| formula | space group | system | functional | result |
|---|---|---|---|---|
| V₃Al | P4/mmm | Ta_V center (9-fold site), 16.7% Ta-doped | N12-SX | N(E) within ~0.4 eV of EF 0.516 states/eV per atom |
| Mg₅MnS₆ | C2/m | Bi_Mn center, 1 in every 4 substituted | DFT-r2SCAN | cell parameter a 6.396 Å; b 11.20 Å; cell length c 6.408 Å; average distance from the dopant site to its 6 nearest neighbors 2.807 Å; relative change in volume per atom 2.471 % |